DFT results

Within PBEsol, Mg₂SbPO₆ in Cmcm, No. 63 is found to have a formation enthalpy of -2.4 eV atom⁻¹. ordered SnCdS₁.₅Se₀.₅ in Pmm2, No. 25 was studied in MACE-MPA-0 (machine-learned potential), where its formation enthalpy equals -0.4 eV atom⁻¹. Within r2SCAN, La2PdPtIn2N2 in P21/m is found to have a formation enthalpy of -0.9 eV atom⁻¹. CSe₂ in P-3m1, No. 164 was studied in rVV10, where its formation enthalpy equals 1.4 eV atom⁻¹. Hf₅ZrO₃ in R3, No. 146 was studied in SCAN (remark: doubtful: it includes the strain energy of another functional's geometry), where its formation enthalpy equals -1.9 eV atom⁻¹. Al₂BN₂Sb in P3m1, No. 156 was studied in HSE06 (remark: doubtful: it includes the strain energy of another functional's geometry), where its formation enthalpy equals -0.5 eV atom⁻¹. Within PBEsol, Pb3Hg2S4Te in Imm2 (remark: doubtful: it relaxed to a cell whose proportions differ from the given one's by over 8%) is found to have a formation enthalpy of -0.2 eV atom⁻¹. LiAu4Sn in F-43m was studied in MS0 (remark: doubtful: it includes the strain energy of another functional's geometry), where its formation enthalpy equals -0.2 eV atom⁻¹. MnFe4Co2Pd in I4/mmm was studied in RPA@PBEsol (remark: doubtful: it includes the strain energy of another functional's geometry), where its formation enthalpy equals 0.0 eV atom⁻¹. Within r2SCAN+rVV10, Si2Te3 in P-31m is found to have a formation enthalpy of 0.0 eV atom⁻¹. In the lab, Si2Te3 (P-31c) shows a formation enthalpy of -18.6 kcal/mol, or -0.161 eV/atom (298 K). Li₂HgSiS₂Se₂ in Fmm2, No. 42 was studied in HSE06, where its formation enthalpy equals -0.9 eV atom⁻¹. Within HSE06, Ir₆CdAl₅ in Cmmm, No. 65 (remark: doubtful: it includes the strain energy of another functional's geometry) is found to have a formation enthalpy of -0.9 eV atom⁻¹.